First-principles data

compound  symmetry  system  theory  remark  mean dopant-site bond length (CN = 2) [Å]
K<sub>4</sub>ZnP<sub>2</sub>  No. 166  Ga replacing Zn, biaxially strained by +3% in the ordered crystal's own (0001) plane, 1 out of 4  DFT-PBEsol  doubtful: the k-mesh, or the interpolation on it, may be too coarse  2.188